* monoclinic BaMnSO (space group P21/m): HSE06 formation energy per atom -2.10 eV/atom
* orthorhombic In3PSb2 (space group Imm2): AM05 mean atomic volume 31.5 Å3/atom